Formula & Case & Functional & Remark & Result \\
\hline
α-Al2O3 & vacancy on the Al sublattice, net charge +3, spin quantum number 2, approx. C1 local symmetry & PBEsol on HSE06 geometries & a lower, rearranged state exists; the state is in doubt; the ground state is unsure & spin population summed over all Al atoms -0.02 electrons; spin population summed over all O atoms 4.02 electrons \\
w-AlN & Al-on-N antisite, defect charge +3, electron spin 1/2, point symmetry ~C1 & r²SCAN on HSE06 geometries & this charge is never the stable one & spin population summed over all Al atoms 0.71 electrons; spin population summed over all N atoms 0.29 electrons \\